Computed values

hybrid DFT (HSE06) run on TiNbPd14 [Cmmm] finished: energy relative to the composition-weighted average of TiPd7 and NbPd7 in their I4/mmm forms = -5.351 meV/atom
hybrid DFT (HSE06) run on Sc3Co2In4 [P-6] finished: D(E) averaged from about 0.4 eV below to about 0.4 eV above E_F = 0.292 states/eV per atom, degree of spin polarisation around E_F = 4.82 %, largest atomic spin magnetic moment = 1.344 Bohr magnetons
DFT (r2SCAN) run on SrAgAuSiTe3Se [P1] finished: formation energy from the elements = -0.6 eV per atom
DFT (r2SCAN) run on Au2In2BiSb [P-4m2], Sn_In (site 1 of 2), 12.5% Sn finished: lattice parameter a = 4.795 angstrom, c-axis length = 6.753 angstrom, average distance from the impurity site to the 4 nearest atoms = 2.863 angstrom, volume change per atom = 0.365 %
PET-OMat-S (machine-learned potential) run on Ca2Au3Zn6 [P-62m] finished: G_VRH = 13.60 GPa, E_VRH = 37.68 GPa, C11 = 71.02 GPa, C12 = 47.39 GPa, C13 = 47.52 GPa, C33 = 64.97 GPa
hybrid DFT (HSE06) run on Ti2NiAl [I4/mmm], neutral Ni vacancy, 32-atom cell, from the pure elements (remark: doubtful: it includes the strain energy of another functional's geometry) finished: defect formation energy = 1.4 eV
r2SCAN+rVV10 run on Sr4TiCoO8 [Cmmm] finished: largest atomic spin magnetic moment = 0.831 Bohr magnetons
rev-vdW-DF2 run on Zr2TiSe6 [P-31m], two-dimensional structure, 1 layer finished: E_vac − E_CBM = 5.4 eV
TM run on Sc3PdPt2Sn3 [P-62m] (remark: doubtful: it includes the strain energy of another functional's geometry) finished: energy relative to the composition-weighted average of ScPtSn and ScPdSn in their P-62m forms = -7.213 meV/atom
PBEsol+DMFT run on V2MnSn2Si4 [C2] finished: long-time d-shell moment in the paramagnet (maximum over sites) = 0.868 Bohr magnetons, maximum instantaneous local moment of a d shell = 2.112 Bohr magnetons, quasi-particle mass in units of the bare band mass = 1.668
DFT (r2SCAN) run on La2CuSn6(010) slab [Amm2], 4.5 Å film finished: computed energy gap = 0.0 eV
r2SCAN+rVV10 run on ε-FeSi-type NiSi(001) slab, 4.5 Å film finished: electron work function = 4.9 eV [experiment: NiSi (Pnma): work function 4.82 eV]
DFT (r2SCAN) run on MgPbSnSe3 [P3m1] finished: computed energy gap = 0.4 eV
DFT (PBEsol) run on Mn2Fe2PtNi11 [P2/m], Ru_Fe, 1 in 4 finished: substitution energy = 1.1 eV
PBEsol+DMFT run on TiCu8 [I4/mmm] finished: computed energy gap = 0.0 eV
HSE12s run on TiRh2Si [I4/mmm], neutral Ti-on-Rh antisite, 32-atom cell finished: D(E) averaged from about 0.4 eV below to about 0.4 eV above E_F = 0.240 states/eV per atom